Computed values

MnIr3 (Pm-3m); DFT (r2SCAN); lattice parameter a: 3.814 Å; crystallographic density Dx: 18.91 g cm⁻³; average nearest-neighbour interatomic distance: 2.697 Å; smallest interatomic separation: 2.697 Å
Nb3Au (Pm-3n), Lu substituting for Nb, 1 in 24; DFT (r2SCAN); lattice parameter a: 5.236 Å; average nearest-neighbor distance at the 14-coordinate dopant site: 3.088 Å; relative change in mean atomic volume: 1.118 %
Ti5Mo3N4 (Pmm2); DFT (r2SCAN); lattice parameter a: 4.150 Å; b-axis length: 4.272 Å; c lattice constant: 8.288 Å
Mg2La3Ag (C2/m), Y at the La position (next to 4 Ag, 6 La and 4 Mg), 1 in 12; DFT (r2SCAN); lattice parameter a: 5.553 Å; b-axis length: 16.54 Å; c lattice constant: 3.889 Å; average nearest-neighbor distance at the 14-coordinate dopant site: 3.556 Å; relative change in mean atomic volume: -1.194 %
TiVMoCo (P4mm), Cu substituting for Co, 1 in 8; DFT (r2SCAN); lattice parameter a: 3.040 Å; c lattice constant: 5.954 Å; average nearest-neighbor distance at the 14-coordinate dopant site: 2.806 Å; relative change in mean atomic volume: 0.502 %
MgCd2HgS4 (Pm); DFT (r2SCAN); lattice parameter a: 6.725 Å; b-axis length: 4.141 Å; c lattice constant: 7.136 Å
orthorhombic KNbO3, Ta at the Nb position, 1 in 8; DFT (r2SCAN); lattice parameter a: 3.969 Å; b-axis length: 5.705 Å; c lattice constant: 5.728 Å; average nearest-neighbor distance at the 6-coordinate dopant site: 2.011 Å; relative change in mean atomic volume: -0.328 %
Ir2AuZn3 (P4/mmm); DFT (r2SCAN); lattice parameter a: 3.092 Å; c lattice constant: 8.877 Å